DFT results

crystal & system & method & calculated maximum bandgap in the neighbourhood of the Fermi energy [eV] & calculated energy gap between occupied and unoccupied states [eV] & cell spin magnetic moment [Bohr magnetons] & maximum local spin moment [Bohr magnetons] & experimental value \\
\hline
B4 MgSe & Ag$_{\mathrm{Mg}}$, 1 in 24 & hybrid DFT (HSE06) & 2.576 & 0.688 & 1 & 0.344 & undoped MgSe (zinc blende, F-43m): band gap = 4.05 eV (300 K) \\